Computed values

## MgZnCl4 [P2/m]
PBE+D3(BJ) results
me*: 0.47 m0